Calculated properties

ωB97X-D3(BJ) gives gaseous GaCp3 (name: tris(cyclopentadienyl)gallium) a zero-point energy of 6.849 eV.
ωB97X-D3(BJ) gives gaseous Cu(hfac)2 (name: bis(hexafluoroacetylacetonato)copper) a zero-point energy of 3.725 eV.